First-principles data

With DFT-r2SCAN, we obtain for a scandium-on-carbon substitution in silicon carbodiimide nitride (Si$_2$CN$_4$) in Aea2, no. 41 (remark: this charge state isn't settled) a Bader charge of the Sc atom in charge state -3 of 1.95 e.

Calculations on a scandium-on-gallium substitution in zinc-blende gallium antimonide in F$\bar{4}$3m, no. 216 with r²SCAN+rVV10 yield a Bader charge of the Sc atom in charge state 0 of 1.57 e.